{"compound": "monoclinic MoTaTi3", "space_group": "C2/m", "method": "r2SCAN meta-GGA", "volume [Å³/atom]": 17}
{"compound": "orthorhombic AgY4S2", "space_group": "Cmcm", "method": "r2SCAN meta-GGA", "volume [Å³/atom]": 24}